First-principles data

Compound  Symmetry  Case  Method  Remark  Result
tetragonal InPd6Cr  P4/mmm, no. 123  ε_[100] = +1.5%, uniaxial  CHGNet 0.3.0 (machine-learned potential)  -  total energy per atom referenced to zero strain 0.447 meV atom⁻¹; uniaxial stress (+ tensile, − compressive) 0.571 GPa
Ti5MoCu2  I4/mmm  -  EAM (force field)  -  elastic stiffness constant C44 77.66 GPa; Poisson's ratio (Hill) 0.331; speed of sound (longitudinal, polycrystalline) 5.460 km s⁻¹; transverse sound velocity v_t of the polycrystalline aggregate 2.742 km s⁻¹; elastic-constant Debye temperature T_D 362.8 K
cubic Pt7Co  Fm-3m, no. 225  -2% equibiaxial strain in (001)  PBEsol  doubtful  MAE per atom (> 0 for easy axis) 0.034 meV atom⁻¹; K_u 0.385 MJ/m³
LaAsO3  R3m  -  r2SCAN+D3(BJ)  doubtful: it relaxed to a cell whose proportions differ from the given one's by over 8%  computed direct band gap 4.615 eV
orthorhombic Bi2PtCs2  Cmcm, no. 63  -  r2SCAN  -  volume 42.0 A^3/atom
Au2Ag6P  Immm  -  PBEsol  -  computed bandgap energy 0.00 eV
trigonal RhCoCuF6  P312, no. 149  120° spiral spin structure  PBEsol  -  maximum spin magnetic moment on a single atom 2.620 Bohr magnetons; energy referenced to the solution from a parallel initial spin alignment -1.853 meV per Co atom
rhombohedral Zr3Si4C7  R3m, no. 160  -  PBEsol  -  volume 12.7 A^3/atom
tetragonal Fe4ReV5  P4/mmm, no. 123  -  PBEsol  -  magnetic moment 0.31 μB/atom
monoclinic AuSbSe  C2/m, no. 12  -  SCAN  doubtful: it includes the strain energy of another functional's geometry  heat of formation -0.14 eV/atom
tetragonal ordered CuS0.5Te0.5  I-42d, no. 122  -  HSE06  -  DOS within ~0.2 eV of E_F 0.522 states/eV per atom
IrB  Cmcm  -  WC  -  computed bandgap energy 0.00 eV
Cd2Ga2Sn3  C2/c  P-1 order with 75% unlike pairs  HSE12  -  DOS within ~0.4 eV of E_F 0.369 states/eV per atom
orthorhombic Ir2Nb3Hf3  Pmm2, no. 25  -  HSE06  -  minimum optical phonon frequency ω_min at the Γ point (imaginary modes negative) 68.02 1/cm
Si2C3  C2/m  -  GFN1-xTB (tight binding)  -  orientationally averaged effective hole mass (harmonic average) 0.803 m₀
Pb2SnZn2Se5  I4mm  -  PBEsol  -  DOS within ~0.2 eV of E_F 0.158 states/eV per atom